Simulation summary

crystal & symmetry & system & functional & remark & surface energy γ [J m-2] \\
\hline
GdPtSi(110) & I4$_1$md, No. 109 & t$_{film}$ = 5.8 Å & DFT (r2SCAN) & doubtful: it includes the strain energy of another functional's geometry & 1.4 \\
Ba$_2$Zn$_2$SiSn(11-20) & P-6m2, No. 187 & t$_{film}$ = 4.5 Å & HISS & doubtful: it includes the strain energy of another functional's geometry & 0.7 \\
cubic calcium zirconium hexafluoride(001) & - & t$_{film}$ = 8.5 Å & N12 & doubtful: it includes the strain energy of another functional's geometry & 0.3 \\
Pb4SnS5 & R-3m & (11-20) surface, 8.3 Å film & DFT-PBEsol & - & 0.3 \\
Hf$_2$Ta$_2$C$_3$(11-20) & R3m, No. 160 & t$_{film}$ = 8.0 Å & BEEF-vdW & doubtful: it includes the strain energy of another functional's geometry & 3.2 \\
MoMn$_2$B$_4$(100) & Immm, No. 71 & t$_{film}$ = 4.5 Å & DFT (r2SCAN) & doubtful: it includes the strain energy of another functional's geometry & 3.0 \\
Fe$_2$Co$_3$Pt$_4$(001) & C2/m, No. 12 & t$_{film}$ = 15.0 Å & EAM (force field) & - & 2.6 \\
FeRh$_2$In(110) & Fm-3m, No. 225 & t$_{film}$ = 8.7 Å & r2SCAN+rVV10 & doubtful: it includes the strain energy of another functional's geometry & 1.9 \\
Ba2Cu2BiS5 & C2/m & (010) surface, 4.0 Å film & r2SCAN+D3(BJ)-ATM & - & 0.5 \\
Ti$_4$GaGeN$_2$(11-20) & P-6m2, No. 187 & t$_{film}$ = 6.0 Å & DFT-PBEsol & - & 2.3 \\
Ni$_4$ZnO$_5$(100) & C2/m, No. 12 & t$_{film}$ = 12.8 Å & hybrid DFT (HSE06) & not the ground state; doubtful: it includes the strain energy of another functional's geometry & 3.4 \\
Ag$_2$SnSe$_2$Te(010) & Cmc2$_1$, No. 36 & t$_{film}$ = 3.8 Å & DFT-PBEsol & - & 0.3 \\